Calculated properties

PBEsol on r2SCAN geometries gives Cu dissolved in Mo3Si (Pm-3n) (rich limits set by the pure elements or spontaneous vacancies, ignoring other compounds) (remark: not checked against measurements) an equilibrium activation energy of diffusion as an interstitial, from its most stable site (Mo-rich) of 6.14 eV and an equilibrium activation energy of diffusion as an interstitial, from its most stable site (Si-rich) of 4.80 eV.